Calculated properties

Q: What does r2SCAN on r2SCAN+rVV10 geometries give for a C atom (bonded to 3 H and C) of intact adsorbed EtOH on (0001) face of ruthenium with 25% of its hcp hollows filled by oxygen in a 2×2 superstructure (surface coverage 0.99 nm⁻²) (remark: the hole is probably overscreened in this small cell)?
A: The QTAIM charge of C in the presence of the core hole, including the hole's charge is -1.12 e and the increase in the adsorbate's Bader electron population with the core hole (an overestimate of the charge transfer) is 0.23.

Task: estimate the r2SCAN on r2SCAN+rVV10 geometries result for a C atom (in C5H5Co; bonded to H, 2 C and Co; one of 5 alike) of reacted CoCp(CO)2 (split into C5H5Co (on Ir) and 2 × CO (on Ir)) on bare (111)-oriented iridium surface (surface coverage 0.98 nm⁻²) (remark: other products may be lower).
Answer: C Bader charge (ground state) -0.13 e, QTAIM charge of C in the presence of the core hole, including the hole's charge -1.23 e and increase in the adsorbate's Bader electron population with the core hole (an overestimate of the charge transfer) 0.83

Task: estimate the r2SCAN on r2SCAN+rVV10 geometries result for a C atom (bonded to H and 2 C; one of 5 alike) of intact adsorbed aniline on unpassivated germanium (100) in the p(2×2) tilted-dimer structure (surface coverage 0.78 nm⁻²).
Answer: C Bader charge (ground state) -0.07 e and spread of initial-state C 1s binding-energy shifts over like sites (maximum minus minimum) 0.17 eV

Q: What does r2SCAN on r2SCAN+rVV10 geometries give for a C atom (bonded to 3 H and C; one of 2 alike) of intact adsorbed ZnEt2 on bare ($\bar{1}$11) surface of monoclinic HfO$_2$ (surface coverage 0.76 nm⁻²)?
A: The C Bader charge (ground state) is 0.05 e, the QTAIM charge of C in the presence of the core hole, including the hole's charge is -1.08 e, the increase in the adsorbate's Bader electron population with the core hole (an overestimate of the charge transfer) is 0.14 and the spread of initial-state C 1s binding-energy shifts over like sites (maximum minus minimum) is 0.07 eV.

Q: What does r2SCAN on r2SCAN+rVV10 geometries give for a C atom (in C2H6N; bonded to 3 H and N, and to La of the surface; C-N 1.47 Å, C-surface La 3.06 Å) of the adsorbed product of the step Hf(NMe2)4 → Hf(NMe2)3* + NMe2* on adsorbate-free hexagonal La$_2$O$_3$(0001) (surface coverage 0.83 nm⁻²) (remark: the product may have lower forms)?
A: The C Bader charge (ground state) is 0.38 e.

Q: What does r2SCAN on r2SCAN+rVV10 geometries give for a C atom (bonded to 3 H and O) of intact adsorbed MeOH on clean, distorted cubic TaN(100) surface (surface coverage 0.65 nm⁻²) (remark: the thin slab distorts; the surface is metastable, as it has a lower form)?
A: The C Bader charge (ground state) is 0.42 e, the QTAIM charge of C in the presence of the core hole, including the hole's charge is -0.69 e and the increase in the adsorbate's Bader electron population with the core hole (an overestimate of the charge transfer) is 0.51.

Q: What does r2SCAN on r2SCAN+rVV10 geometries give for a C atom (in C12H33HfN4; bonded to 3 H and N; 2.3 Å above the adsorbate-free surface's top heavy atom; one of 2 alike) of reacted Hf(NEtMe)4 (turned into C12H33HfN4 (with H from the slab, on O)) on SiO$_2$(0001) (α-quartz, 9.7 geminal silanols/nm²) (surface coverage 0.70 nm⁻²) (remark: other products may be lower)?
A: The C Bader charge (ground state) is 0.34 e, the QTAIM charge of C in the presence of the core hole, including the hole's charge is -0.75 e, the increase in the adsorbate's Bader electron population with the core hole (an overestimate of the charge transfer) is 0.07 and the spread of initial-state C 1s binding-energy shifts over like sites (maximum minus minimum) is 0.27 eV.

Q: What does r2SCAN on r2SCAN+rVV10 geometries give for a C atom (in C3H9Si; bonded to 3 H and Si; one of 3 alike) of the adsorbed product of the step O-H* + SiMe3(NMe2) → O-SiMe3* + HNMe2 on Si0.5Ge0.5(100), with OH on each dimer's Si and H on its Ge, on alternate sides of the row (coverage 0.82 per nm²) (remark: one random arrangement of the alloy; the product may have lower forms)?
A: The C Bader charge (ground state) is -0.71 e, the QTAIM charge of C in the presence of the core hole, including the hole's charge is -1.41 e, the increase in the adsorbate's Bader electron population with the core hole (an overestimate of the charge transfer) is 0.12 and the spread of initial-state C 1s binding-energy shifts over like sites (maximum minus minimum) is 0.26 eV.

Task: estimate the r2SCAN on r2SCAN+rVV10 geometries result for a C atom (bonded to O and Ru, and to 3 Mo of the surface; one of 3 alike) of intact adsorbed tricarbonyl(1,3-cyclohexadiene)ruthenium on bare Mo(110) (coverage 0.89 per nm²).
Answer: C Bader charge (ground state) -0.07 e, QTAIM charge of C in the presence of the core hole, including the hole's charge -0.64 e, increase in the adsorbate's Bader electron population with the core hole (an overestimate of the charge transfer) 1.03 and spread of initial-state C 1s binding-energy shifts over like sites (maximum minus minimum) 0.11 eV

Q: What does r2SCAN on r2SCAN+rVV10 geometries give for a C atom (bonded to H, O and 2 C) of intact adsorbed AlMe2(OiPr) on Al$_2$O$_3$ (amorphous, 7.2 surface OH per nm²) (surface coverage 0.90 nm⁻²) (remark: one small patch, and a learned potential made the glass; the surface is metastable, as it has a lower form; a bond of the surface opens)?
A: The C Bader charge (ground state) is 0.50 e, the QTAIM charge of C in the presence of the core hole, including the hole's charge is -0.58 e and the increase in the adsorbate's Bader electron population with the core hole (an overestimate of the charge transfer) is 0.10.

Q: What does r2SCAN on r2SCAN+rVV10 geometries give for a C atom (in C6H15InN; bonded to 2 H and 2 C) of reacted (3-dimethylaminopropyl)dimethylindium (split into C6H15InN (on O) and CH3 (on In)) on bare, unpassivated amorphous InGaZnO$_4$ (surface coverage 0.86 nm⁻²) (remark: one small patch, and a learned potential made the glass; other products may be lower)?
A: The C Bader charge (ground state) is 0.09 e, the QTAIM charge of C in the presence of the core hole, including the hole's charge is -1.05 e and the increase in the adsorbate's Bader electron population with the core hole (an overestimate of the charge transfer) is 0.11.

Task: estimate the r²SCAN result for C on Si's site next to N on C's site in 4H-SiC (P63mc) (4H polytype, charge +1, on the Si site with 4 C at 1.88 to 1.89 Å and the C site with 4 Si at 1.88 to 1.90 Å).
Answer: 2-atom average of the C net atomic charge (Bader) at 4.0 Å from the defect center -2.73 e

Task: estimate the r2SCAN on r2SCAN+rVV10 geometries result for a C atom (bonded to O and 2 C; one of 2 alike) of intact adsorbed acetylacetone (enol) on clean (110)-oriented InP surface (surface coverage 0.68 nm⁻²) (remark: less sure, as electrons probably drifted into a level that the hole pulls down).
Answer: QTAIM charge of C in the presence of the core hole, including the hole's charge -0.39 e and increase in the adsorbate's Bader electron population with the core hole (an overestimate of the charge transfer) 0.59

Task: estimate the r2SCAN on r2SCAN+rVV10 geometries result for a C atom (in C4H10N; bonded to 2 H, N and C; one of 2 alike) of reacted Ta(NtBu)(NEt2)3 (split into C12H29N3Ta (on Si and Ti) and C4H10N (on Si and Ti)) on bare C54-TiSi2(001) (coverage 0.64 per nm²) (remark: the thin slab distorts; the surface is metastable, as it has a lower form; other products may be lower).
Answer: C Bader charge (ground state) 0.33 e, QTAIM charge of C in the presence of the core hole, including the hole's charge -0.76 e and increase in the adsorbate's Bader electron population with the core hole (an overestimate of the charge transfer) 0.51

Task: estimate the r2SCAN on r2SCAN+rVV10 geometries result for a C atom (in C13H17HfO; bonded to 3 H and C; 6.1 Å above the adsorbate-free surface's top heavy atom) of the adsorbed product of the step Si-H* + Hf(MeCp)2Me(OMe) → Si-Hf(MeCp)2(OMe)* + CH4 on Si(100)-(2×1), with one H on each dimer atom (coverage 0.85 per nm²) (remark: the product may have lower forms).
Answer: C Bader charge (ground state) 0.03 e, QTAIM charge of C in the presence of the core hole, including the hole's charge -1.15 e and increase in the adsorbate's Bader electron population with the core hole (an overestimate of the charge transfer) 0.21

Q: What does r2SCAN on r2SCAN+rVV10 geometries give for a C atom (bonded to 3 H and C; one of 2 alike) of intact adsorbed AlMe2(OiPr) on clean (100)-oriented TiN surface (surface coverage 0.86 nm⁻²)?
A: The C Bader charge (ground state) is 0.07 e.

Task: estimate the r2SCAN on r2SCAN+rVV10 geometries result for a C atom (bonded to H and 2 C; one of 3 alike) of intact adsorbed pyridine on clean (110)-oriented NiAl surface (surface coverage 1.08 nm⁻²) (remark: a charge-transfer final state, so the main line may lie higher).
Answer: QTAIM charge of C in the presence of the core hole, including the hole's charge -1.26 e and increase in the adsorbate's Bader electron population with the core hole (an overestimate of the charge transfer) 0.88

Q: What does r2SCAN on r2SCAN+rVV10 geometries give for a C atom (in C4H12NSi; bonded to 3 H and C; one of 3 alike) of the adsorbed product of the step N-H* + SiH2(NHtBu)2 → N-SiH2(NHtBu)* + tBuNH2 on (0001)-oriented β-Si$_3$N$_4$ with surface concentrations of 6.0 × 10¹⁴ NH$_2$/cm² and 6.0 × 10¹⁴ NH/cm² (surface coverage 0.67 nm⁻²) (remark: the product may have lower forms)?
A: The C Bader charge (ground state) is 0.00 e, the QTAIM charge of C in the presence of the core hole, including the hole's charge is -1.10 e, the increase in the adsorbate's Bader electron population with the core hole (an overestimate of the charge transfer) is 0.07 and the spread of initial-state C 1s binding-energy shifts over like sites (maximum minus minimum) is 0.09 eV.

Q: What does r2SCAN on r2SCAN+rVV10 geometries give for a C atom (bonded to O and Mo, and to 2 Co of the surface) of intact adsorbed Mo(CO)6 on bare (0001)-oriented cobalt surface (surface coverage 1.19 nm⁻²) (remark: at best metastable, as a reacted form is lower)?
A: The C Bader charge (ground state) is 0.52 e, the QTAIM charge of C in the presence of the core hole, including the hole's charge is -0.17 e and the increase in the adsorbate's Bader electron population with the core hole (an overestimate of the charge transfer) is 1.06.